r²SCAN+rVV10 run on Cs2LiAs7 [R3m] finished: total magnetic moment per atom = 0.00 μ_B/atom
HSE run on K7Th6F31 [R3] finished: calculated direct gap Eg^dir = 9.21 eV
DD-RSH-CAM with spin-orbit coupling run on KIO3 [R3c] finished: calculated minimum direct energy gap less the fundamental gap with the dielectric-dependent range-separated hybrid DD-RSH-CAM = 0.00 eV
Boltzmann transport at a constant relaxation time (r²SCAN's bands fitted to HSE06's, with spin-orbit coupling) run on MgTe [P-6m2] finished: Seebeck coefficient S at 600 K and zero doping = -1 uV/K, conductivity effective mass at an electron concentration of 10²⁰ cm⁻³ and 600 K = 0.34 m_0, constant-relaxation-time thermoelectric power for 10²⁰ electrons/cm³ at 600 K = -15 uV/K, hole conductivity effective mass m*c (p = 10²⁰ cm⁻³, T = 600 K) = 0.46 m_0, thermopower at 600 K for hole doping of 10²⁰ cm⁻³ within the constant scattering time approximation = 14 uV/K, n-type Fermi surface complexity factor Nv*K* at 10²⁰ cm⁻³ and 600 K = 3.8
phonons alone in r²SCAN, at 300 K run on Y5RhAu9 [I4mm] finished: r2SCAN electron mean free path at room temperature = 11.4 nm
r²SCAN run on ZnAlON [Pmm2] finished: shear elastic modulus = 80 GPa, Young's modulus E = 209 GPa
r²SCAN run on Sc3As2Te [P63/mmc] finished: crystal density = 5.18 g cm⁻³, E_compound − E_competing phases = -7 meV/atom, energy of cohesion = 4.92 eV per atom, density of states at the Fermi energy = 0.30 per eV per atom
r²SCAN, for the best-conducting or the mean polarisation run on Ti2NbRe [Fm-3m] (remark: above a zero of ε1 at 1.88 eV that is too damped to count) finished: energy of the first plasmon for the polarisation of highest conductivity or averaged over polarisations = 10.53 eV
r²SCAN+rVV10 run on ZnN2O2F4 [Pmmn] finished: B0 = 51 GPa
Boltzmann equation in the hybrid HSE06 run on Pd3SnO8 [P2/m], temperature: 300 finished: average lattice thermal conductivity at room temperature from the Boltzmann transport equation (HSE06) = 47.51 W/m-K, lattice thermal conductivity along the least conductive direction at room temperature (BTE, HSE06) = 5.49 W/m-K, lattice thermal conductivity anisotropy ratio κ_max/κ_min at room temperature (BTE, HSE06) = 18.84, mode-averaged relative phonon linewidth ⟨Γ/ω⟩ (HSE06 + BTE, 300 K) = 0.41 %, κC/(κP + κC) at room temperature (phonon BTE, HSE06) = 0.76 %
r²SCAN run on SrCoSiH [P4/nmm], (101) surface, no spin finished: surface energy σ = 1.05 J/m^2
r²SCAN+rVV10 run on TlHg3Cd3SnAs3Se12 [R3], (10-11) facet (remark: may be polar) finished: surface energy σ = 0.52 J/m^2